Calculated properties

Compound & Symmetry & Case & Method & Remark & Result \\
\hline
ilmenite polymorph of GdAlO$_3$ & - & fully optimized at 0 GPa, R$\bar{3}$ space group & r2SCAN+rVV10 & not checked against measurements; the ilmenite-type cell's phonons weren't tested & shortest crystallographic axis length 5.215 Å; intermediate lattice parameter 5.215 Å; maximum cell edge length, max(a, b, c) 14.497 Å; cell volume per formula unit 56.91 Å³; maximum displacement d$_{max}$ from ideal sites 0.12 Å \\
low-cristobalite SiO$_2$(101) (single-silanol coverage: 4.9 nm⁻²) & - & band of the rock of CH3 bonded to C (the 2nd highest in wavenumber of 3 such; 2 modes per cell) at the reacting site after the step O-H* + Hf(NEtMe)4 → O-Hf(NEtMe)3* + HNEtMe, simulation cell of 1.6 nm² & r2SCAN+rVV10 & such values missed their lab check in r2SCAN+rVV10; the product may have lower forms & intensity-weighted mean harmonic frequency 894 cm⁻¹; harmonic frequency ω of the deuterated analog (D for H) 731 cm⁻¹ \\
H-terminated Si(111) (one H per surface Si atom) & - & etch step (*Si)3Si(NH2) + HCl(g) → (*Si)2SiCl(NH2) + *SiH (HCl breaking the Si-Si back bond), in-plane cell area of 1.15 nm² & rev-vdW-DF2//r2SCAN+rVV10 & not checked against measurements & initial-state adsorption energy E$_{ad}$ (negative for binding) -0.36 eV; E$_{rxn}$ (product minus isolated reactants) 0.06 eV \\
H loss from SiH$_2$N(C(CH$_3$)(NCH$_3$))(CH$_3$)* to give SiHN(C(CH$_3$)(NCH$_3$))(CH$_3$)* + H* on the Ni-terminated (100) facet of δ-Ni$_2$Si (axis order b < a < c) & - & - & harmonic transition-state theory on optB88-vdW//rev-vdW-DF2 & the same calculation in rev-vdW-DF2 missed its lab check on barriers & log10(k$_f$/s⁻¹) at 200 °C 9.8; log10(k$_f$/s⁻¹) at 300 °C 10.4; log10(k$_f$/s⁻¹) at 400 °C 10.9; log10 of the reverse rate constant in s⁻¹ at 300 °C, per site at unit coverages 10.6 \\
Σ57 (445)[1-10] symmetric tilt grain boundary in CsCl-type RhAl & - & - & PBEsol + Landauer transport & the same calculation in r2SCAN missed its lab check on pure metals' clean boundaries; a lower structure may exist & areal resistance 2.79 fΩ m²; 1 − T̄ (T̄ = mean electron transmission probability) 54.5 %; Landauer conductance per unit area 0.1954 ×10¹⁵ S/m² \\
aluminum-doped 4H-SiC (P6_3mc) containing 1.3×10²¹ cm⁻³ of substitutional Al_C (2.78% of that sublattice) & - & neutral dopant in a periodic supercell, quasi-cubic site with 4 Si neighbors, undoped r2SCAN lattice parameters, 3m site symmetry, without SOC & HSE06 on r2SCAN geometries & not checked against measurements; another form is close in energy, and other methods may prefer it & band velocity relative to the undoped band's (corrected for the array's band folding, valence band, at the level that one hole per dopant would reach) 0.95; retained unfolding weight (valence band, at the level for 1 hole per dopant) 76 %; share of the band on Al (valence band, at the level that one hole per dopant would reach) 0.3 %; share of the band on the replaced atom before doping (valence band, at the level that one hole per dopant would reach) 1.9 % \\
reduced-density amorphous InGaZnO$_4$ (ρ = 5.24 g cm⁻³) & - & O atom (of a hydroxyl; neighbours Zn at 1.99 Å (which has 4 O), In at 2.19 Å (4 O); H at 0.968 Å; 0.97 Å from the defect) at interstitial H (charge -1; as a hydroxyl; nearest metals In at 2.6 Å, Zn at 2.6 Å, Ga at 3.0 Å, Ga at 3.0 Å and Ga at 3.1 Å) & r2SCAN & not checked against measurements; a learned potential made the glass; metals trap two of the electrons, and in HSE06 such forms are almost never as stable as charge +1; without the cell's charged background, about 0.2 eV higher per unit of positive charge; with the core hole its sign may differ & initial-state O 1s core-level binding energy shift relative to the O average in the defect-free film 0.28 eV; initial-state ΔBE(O 1s) vs. the same atom without the defect 0.75 eV \\
bare (110) face of tungsten & - & reaction HfCpCl3 → C5H4Cl3Hf* + H* (by C-H scission; HfCpCl3 = trichloro(cyclopentadienyl)hafnium) at a full inhibitor layer of butanethiol (bound by BuSH → C4H9* + S* + ½ H2; 2.7 per nm²), supercell area of 1.48 nm² & r2SCAN+rVV10 & not checked against measurements; the inhibitors move aside, over an unknown barrier & apparent barrier (transition state vs. separated reactants) 0.44 eV; transition-state energy relative to the adsorbed state 1.21 eV; increase in TS energy caused by the inhibitor, relative to the uninhibited surface, each at its best site 3.34 eV; final-state energy with products adsorbed, relative to reactants at infinite separation -0.58 eV \\
Mo(110)-(2×1) with 0.5 ML of O in threefold hollow sites & - & intact adsorbed HfF4, at a coverage of 0.89/nm² & r2SCAN on r2SCAN+rVV10 geometries & - & surface work function in the presence of the adsorbate 5.71 eV \\
the reaction Al(CH3)Cl* → Al(CH3)* + Cl* on Al/Ir-terminated IrAl(110) & - & - & RPBE//rev-vdW-DF2 & this method puts whole depositions too far uphill & surface reaction energy ΔE, each adsorbate in its own cell 0.16 eV \\
NbSi2 & P6222 & Ti on Nb's site & PBEsol + defect scattering theory & not checked against measurements & Δρ$_0$,avg/c in the dilute limit 9.91 μΩ cm per at.% \\
α-Al$_2$O$_3$ & - & missing oxygen atom, charge -1, spin 1/2, about C1 symmetry, nucleus: O with 4 Al at 1.81 to 2.02 Å, 4.29 Å from the atom with the most spin & HSE06 & this charge is never the stable one & p-orbital spin population in the atom's PAW sphere 0.030 electrons \\
the reaction Al(N(CH3)2)2* + CuCl* → Al(N(CH3)2)2Cl* + Cu* on Al-terminated θ-CuAl2(001) & - & - & harmonic transition-state theory on RPBE//rev-vdW-DF2 & the barrier may be too low, as DFT didn't follow the whole path & log10 k$_{fwd}$ (s⁻¹ per site, unit coverages) at 200 °C 9.1; log10 k$_{fwd}$ (s⁻¹ per site, unit coverages) at 300 °C 9.9; log10 k$_{fwd}$ (s⁻¹ per site, unit coverages) at 400 °C 10.5 \\
H-adsorbed Ni(110) (θ = 8.8 H/nm², initially adsorbate-free surface) & - & cell area 0.68 nm² & RPBE//r2SCAN+rVV10 & its electronic state is in doubt; r2SCAN+rVV10 missed its lab check on level shifts & vacuum level relative to the Fermi level 4.43 eV; modification-induced work function change, ΔΦ 0.12 eV \\
gaseous AsO(OH)2 & - & name: dihydroxooxoarsenic & ωB97M-V//ωB97X-D3(BJ) & not checked against measurements; spin-contaminated & VIE 10.40 eV \\
gas-phase reaction TiH → Ti + H & - & - & CCSD(T)//PBE0-D3(BJ) & not checked against measurements; a ground state's spin is unsure; a large T1 diagnostic & ΔH$_{diss}$(298 K) of the bond 209.1 kJ/mol \\
fluorinated rutile TiO2(110), with 5.2 terminal F and 5.2 bridging F per nm² & - & etch step *TiF + *O + HF(g) + HF(g) → *TiF-F + *O-H + HF(g) (HF splitting its H-F bond over TiF and O, with a second HF as the proton's relay), 1.15 nm² cell & rev-vdW-DF2//r2SCAN+rVV10 & not checked against measurements; sensitive to the slab's thickness; the surface is metastable, as it has a lower form & intrinsic barrier from the adsorbed state 1.23 eV; energy of the transition state relative to the isolated reactants 0.67 eV; barrier for the reverse step, starting from the adsorbed products 0.27 eV \\
gaseous Ru(O)H⁻ & - & triplet, anion of: hydridooxoruthenium & PBE0-D3(BJ)//ωB97X-D3(BJ) & the singlet is spin-contaminated, so the true gap is probably about twice this; a ground state's spin is unsure & E$_{el}$(S = 0) − E$_{el}$(S = 1) 0.25 eV \\
cubic Ir & Fm$\bar{3}$m & unsupported nanowire of diameter 0.65 nm with its axis along [100], made, 9 atoms per period & r2SCAN & this method missed its lab check on elements' work functions; magnetic here, unlike the bulk, perhaps spuriously & workfunction ϕ 4.74 eV \\
monoclinic (P21/c) Hf0.5Zr0.5O2 with Gd on 3.12% of the cation sites and F on 1.56% of the anion sites & - & stress-free, one quasi-random Zr16Hf15GdO63F cell & HSE06 on r2SCAN+rVV10 geometries & not checked against measurements; 4f levels left out & HOMO offset relative to the polar orthorhombic Pca2_1 phase, with levels aligned at the anions 0.01 eV; ΔE$_{CBM}$ vs polar Pca21 phase (anion alignment) -0.27 eV \\
H-covered Si0.5Ge0.5(001)-2×1, strained to the lattice of Si (−2.0%) & - & reaction H* + H* → H2(g) (recombinative desorption) at neighbouring atoms of two dimers in one row (Si-H and Ge-H), 2.36 nm² cell & r2SCAN+rVV10 & one random arrangement of the alloy & transition-state interatomic distance of the H–H bond made in the reaction 0.78 Å; d(Si–H) at the TS (bond cleaved) 2.37 Å; d(Ge–H) at the TS (bond cleaved) 2.50 Å; lower bound on the TS imaginary frequency 93 cm⁻¹ \\
a free-standing (101) film of 8 cation layers cut from monoclinic (P21/c) HfO2 & - & bare & one-shot HSE06 on r2SCAN+rVV10 orbitals and geometries & this method missed its lab check; the k-mesh can miss a band edge & mean bulk-based ionization potential (IP) of the top and bottom surfaces 7.04 eV \\
K_i in amorphous Al$_2$O$_3$ & - & charge q = +1, average of all cells & RPA on r2SCAN's orbitals & not checked against measurements; a learned potential made the glass; a lower path may be missing; from 1 of 4 cells & E$_m$ − E$_m$(r2SCAN) for migration 10 Å from the lowest site 0.11 eV \\
HfO$_2$:(Lu,Nb) in the polar Pca2₁ phase, on 6.25% and 6.25% of cation sites respectively & - & fully relaxed at zero stress, one Hf$_{28}$Lu$_2$Nb$_2$O$_{64}$ special quasirandom structure, uniform switching path that exchanges the polar and spacer layers & LDA & not checked against measurements; another path to the same state is lower & barrier height for polarization switching 127.8 meV per formula unit \\